DFT results

Crystal & Symmetry & Functional & Total magnetic moment per atom [μB/atom] \\
\hline
Ge2Se5 & P4_12_12 & r²SCAN+rVV10 & 0.00 \\
MoLaN3 & Ama2 & r²SCAN & 0.00 \\
HgBaGe2O6 & P4_2/n & r²SCAN & 0.00 \\
CdCaSe2 & Pmn2_1 & r²SCAN & 0.00 \\
La3O4 & P-3m1 & r²SCAN & 0.00 \\
Mn3W & Cmcm & r²SCAN & 0.41 \\
ZnAgBaO3 & Amm2 & r²SCAN & 0.00 \\
AlFe2Pa & Fm-3m & r²SCAN & 0.99 \\